Computed values

| Crystal | Symmetry | Case | Method | Remark | Computed band gap [eV] | experimental value |
|---|---|---|---|---|---|---|
| CIN | Pmmn, orthorhombic | - | rVV10 | doubtful: it relaxed to a cell whose proportions differ from the given one's by over 8% | 3.55 | - |
| Ge2SnSiO8 | Pmmm | - | evGW0@PBEsol | - | 4.10 | - |
| BaYAgSe₃ | Cmcm, orthorhombic | under biaxial strain of +2% in the (001) plane | TASK | - | 2.50 | - |
| TiNbSe₂Te₂ | C2/m, monoclinic | - | rev-vdW-DF2 | - | 0.00 | - |
| C₂₂H₂₄S₂ | P1̄, triclinic | under an applied pressure of 2 GPa | r2SCAN+D3(BJ) | - | 2.57 | - |
| CuNbO₃ | C2/m, monoclinic | +3% axial strain in the [100] direction | HSE06 | - | 2.35 | unstrained CuNbO3 (C2/m): band gap 2.0 eV (approximate value) |
| BiSbS3 | Cc | - | HSE06 | - | 1.03 | - |
| RhZn₇ | Fm3̄m, cubic | with the lattice vectors of RhPd₇ | HSE06 | - | 0.00 | - |
| MnPt₇Si₂ | I4/mmm, tetragonal | ε = -3% along [001], all other strain components zero | r²SCAN | - | 0.00 | - |
| Au6In5 | C2/m | - | TM | doubtful: it relaxed to a cell whose proportions differ from the given one's by over 8% | 0.00 | - |
| SnO₂ | I4/m, tetragonal | with the lattice vectors of PbO₂ | PBEsol | - | 0.74 | unstrained SnO2 (tetragonal, P42/mnm): band gap 3.54 eV (300 K) |
| InGa₂AuP₄ | P4̄2m, tetragonal | - | PBEsol+D3 | - | 0.00 | - |
| Hf₂Nb₂WC₅ | R3̄m, rhombohedral | - | PBEsol | - | 0.00 | - |
| PbSn₂S₃ | P3̄m1, trigonal | with the lattice vectors of PbSn₂Se₃ | evGW@r2SCAN | - | 0.36 | - |
| CdHg3Te4 | Pmn21 | - | M06-SX | - | 0.46 | - |
| Y₆C₂N | C2/m, monoclinic | under biaxial strain of -1.5% in the (010) plane | PBEsol | - | 0.00 | - |
| Sr₂Pb₄O₄BrCl₃ | P1, triclinic | under biaxial strain of -1% in the (001) plane | r2SCANh | - | 3.31 | - |
| Mg₄HfZrFe₂Rh₈ | I4/mmm, tetragonal | - | r²SCAN | - | 0.00 | - |
| C₁₆H₁₁IO | P1, triclinic | - | mBEEF | - | 2.44 | - |
| CsRb₂ReO₄ | I4̄, tetragonal | - | PBEsol | - | 1.92 | - |
| Ga2BPAs2 | Imm2 | +1% biaxial strain in the (001) plane | HSE06 | - | 1.04 | - |
| In₄AlN₄As | R3m, rhombohedral | ε = +2.4% along [0001], all other strain components zero | PBEsol | - | 0.00 | - |
| Pb₅Si₄C₃ | Pm, monoclinic | - | N12-SX | - | 0.00 | - |
| ScVTa₂O₈ | P2, monoclinic | under biaxial strain of +1.5% in the (001) plane | HSE06 | - | 2.93 | - |